Computed values

Within r2SCAN+rVV10, a surface Si atom (bonded to 2 Si and 3 Ti, and to C of the adsorbate; 0.1 Å below the adsorbate-free surface's top heavy atom; one of 2 alike) beside intact adsorbed CF2 on bare C54-TiSi2(001) (coverage 0.64 per nm²) (remark: the thin slab distorts; the surface is metastable, as it has a lower form; at best metastable, as a reacted form is lower) is found to have a shortest bond length Si-Si of 2.40 Å, a longest bond length Si-Si of 2.50 Å, a shortest bond length Si-Ti of 2.59 Å, a longest bond length Si-Ti of 2.68 Å and a bond length Si-C (to the adsorbate) of 1.92 Å.

A surface Si atom (bonded to 3 Si, and to C of the adsorbate; 0.3 Å above the adsorbate-free surface's top heavy atom) beside reacted AlMe2Cl (split into CH3AlCl (on Si) and CH3 (on Si)) on (2×2) adatom and rest-atom reconstruction of bare Si(111) (surface coverage 0.65 nm⁻²) was studied in r2SCAN+rVV10 (remark: the real surface's full reconstruction is left out; other products may be lower), where its shortest bond length Si-Si equals 2.42 Å, its longest bond length Si-Si equals 2.48 Å and its bond length Si-C (to the adsorbate) equals 1.88 Å.